First-principles data

When O vacancy with added N near the amorphous HfO2/amorphous In2O3 interface (in the amorphous HfO2, 1.0 Å away from interface 1) is calculated with HISS (remark: one site in one model; a metastable level in HSE06; the defect moves or rebonds away from this site; includes a wider rearrangement of the stack; the same calculation in HSE06 missed its lab check), the defect level (+4/+3) above E_V of a-In2O3 is 1.85 eV.